Simulation summary

Q: What does ΔSCF with r2SCAN (spin-purified singlet) give for hBN:C,O,Be [C_B at (0,0), (1,-1), (2,0) + C_N at (-1,-1), (0,0), (1,-1) + O_N at (-1,-2) + Be_B at (0,-1), strain ε = (−1%, −1%)]?
A: The zero-phonon line is 1.815 eV.

Q: What does VASP (PBE, k-mesh) give for the negatively charged NV center with Ge at three side sites in 3C-SiC at a strain of (+0.3%, +0.3%, +2%)?
A: The zero-phonon line is 1.031 eV.